Calculated properties

crystal & space group & system & functional & result \\
\hline
Sn$_7$GeSi$_6$ & R3m, no. 160 & - & optB88-vdW & electronic density of states near the Fermi level (within about 0.4 eV) 0.132 states/eV per atom \\
ScCaSe$_2$ (11$\bar{2}$0) surface & R$\bar{3}$m, no. 166 & t$_{film}$ = 5.9 Å & PBEsol & surface energy γ 0.93 J/m² \\